Simulation summary

Compound & System & Method & Remark & Energy of co-adsorbing both molecules ahead of reaction (negative when bound) [eV] & E(separated products) − E(separated reactants) [eV] & Reaction energy at the most stable site found, from separated reactants to separated products [eV] & ΔE_rxn from the separated reactants to the adsorbed products, prior to desorption [eV] & Total desorption energy of the two gaseous products [eV] \\
\hline
α-cristobalite SiO2(101) with 4.9 single silanols per nm² & reaction O-WF5* + H2O + H2O → O-WF4(OH)* + HF + H2O (co-reactant's ligand exchange; following O-H* + WF6 → O-WF5* + HF; the grafted W is bonded to one O of the surface), 1.63 nm² cell & r²SCAN+rVV10 & not checked against measurements & -1.41 & 0.07 & -0.03 & -1.37 & 1.44 \\